Calculated properties

Within rev-vdW-DF2, Mo(110) with H at the transition state for inward diffusion (1.8 H atoms per nm², between the lowest-energy surface and subsurface (depth ≤ 2.15 Å) sites) is found to have a height of H above the clean surface's top atoms of -0.80 Å, a distance from H to the nearest Mo of 1.80 Å and a Bader charge of H of -0.44 e.
A freestanding NW (wire axis ∥ [110], D = 1 nm) of CoSi (space group P213, cubic) (46-atom Co23Si23 repeat unit) was studied in PBEsol on rescaled r2SCAN geometries (remark: another spin state competes), where its largest atomic magnetic moment equals 1.18 μB, its lowest atomic magnetic moment (negative if opposed to the largest) equals -0.21 μB and its net sum of the atomic magnetic moments (per 46-atom cell) equals 4.19 μB.
The reaction O-H* + O-TaCl4* → (O)2TaCl3* + HCl (later ligand exchange; following O-H* + TaCl5 → O-TaCl4* + HCl; the grafted Ta is bonded to one O and one OH of the surface) on amorphous SiO2 with a surface OH concentration of 4.1 per nm² (surface supercell of 1.45 nm²) was studied in HSE06-D3(BJ)//r2SCAN+rVV10 (remark: r2SCAN+rVV10 missed its lab check on barriers; a higher saddle may lie on the way; one patch of a glass that a learned potential made; the saddle may be that of another motion), where its activation barrier equals 0.48 eV, its reverse barrier (from the adsorbed products) equals 0.08 eV and its overall barrier (largest rise from any state to a later one, desorption included) equals 0.81 eV.
Within PBEsol, a single Ru adatom on 1 ML pseudomorphic Ti/Ta(110) (remark: the same calculation in r2SCAN+rVV10 missed its lab check on metal adatoms; the added element's arrangement is assumed) is found to have an adsorption energy from the free atom (negative if bound) of -7.669 eV.